Simulation summary

At the r²SCAN level, neutral As on the Mn site in RbMnAs (space group P4/nmm) (24-atom cell, chemical potentials of the pure elements) (remark: doubtful: it includes the strain energy of another functional's geometry) shows a formation energy of 2.05 eV.
According to LDA, Nb2NiSi2 (space group C2/m) has a density of states within about 0.4 eV of the Fermi level of 0.355 states/eV per atom.
At the PBEsol level, CaMgYZn (space group P4mm) shows a formation energy of -0.19 eV per atom.
At the PBEsol level, InAu2Bi (space group Cm) shows a density of states within about 0.4 eV of the Fermi level of 0.371 states/eV per atom.
At the HISS level, the (10-10) surface of Mg3VRh4 (space group R-3m) (3.7 Å film) (remark: doubtful: it includes the strain energy of another functional's geometry) shows a surface energy of 2.03 J/m².
At the PBEsol level, Pt substituting for Ni (next to 12 Ni) in CrNi3 (space group P4/mmm) (1 in 27) shows a lattice constant a of 2.440 Å, a lattice constant c of 7.140 Å, a mean distance from the doped site to its 12 nearest neighbours of 2.512 Å and a change in volume per atom of 1.459 %.
At the r2SCAN-L level, Cd replacing Ni in V3Ni (space group Pm-3n) (1 out of 8) shows a density of states within about 0.4 eV of the Fermi level of 1.349 states/eV per atom.
According to r2SCAN+rVV10, Pb replacing Na in NaLiS (space group P4/nmm) (x_Pb = 6.25%) has a net spin moment of the cell of 1 μB and a largest spin moment on one atom of 0.312 μB.